At the ωB97X-D3(BJ) level, gaseous NiMe2(tmeda)⁺ (doublet, cation of: dimethyl(tetramethylethylenediamine)nickel) shows a largest ∠C–Ni–N of 165 degrees and a N–Ni–N valence angle of 87 degrees.